Computed values

r2SCAN gives the random-alloy phase of Co(Sn1−xZrx)2 (x = 0.25) in I4/mcm an alloy formation energy relative to the end members of -120.8 meV atom⁻¹, an Ω (regular solution model) of -0.966 eV per shared site, a ρ of 8.61 g/cm^3 and a relative volume of mixing ΔV_mix/V_Vegard of -0.5 %.
HSE06 gives the N_O-Zn_Sn complex in rutile SnO2 in P4_2/mnm a metastable ε(2+/+) − Ev of 2.56 eV, a metastable Ec − ε(2+/+) of 0.28 eV, a metastable ε(+/0) − Ev of 1.85 eV, a metastable Ec − ε(+/0) of 0.99 eV, a metastable ε(0/-) − Ev of 2.38 eV and a metastable Ec − ε(0/-) of 0.46 eV.